Computed values

We ran r2SCAN on NaPa4 [P4/nmm] and found that its magnetization M is 0.0 μB per atom.
When K2BaPo2 [P-3m1] is calculated with r2SCAN+rVV10, the magnetization M is 0.0 μB per atom.